DFT results

With AM05, we obtain for ordered Mg0.75Zn0.25O [R-3m] (+1.6% strain along the [1-100] axis, no transverse cell relaxation) a calculated bandgap energy of 3.27 eV. In experiments on Zr2Fe (I4/mcm), the band gap is 0 eV (C16, a metal, no gap). Calculations on Zr2Fe intermetallic [I4/mcm] with DFT-HSE06 yield a calculated bandgap energy of 0.00 eV. With GFN1-xTB (tight binding), we obtain for SnCGeSi5 [Pmm2] a calculated bandgap energy of 0.00 eV. Calculations on cesium tin fluoride (CsSn2F5) [I4/mmm] with HISS yield a calculated bandgap energy of 4.40 eV. Calculations on eta-Sn4Au [Ccce] (-1.6% (010) biaxial strain) with DFT-r2SCAN yield a calculated bandgap energy of 0.00 eV. With DD-RSH-CAM, we obtain for ordered Mg0.5Hg0.5S [P3m1] a calculated bandgap energy of 2.04 eV. Calculations on Ir4Co [R-3m] with DFT-r2SCAN yield a calculated bandgap energy of 0.00 eV. With DFT-HSE06, we obtain for GaIn3P3As [Pm] (P = 2 GPa) a calculated bandgap energy of 1.36 eV.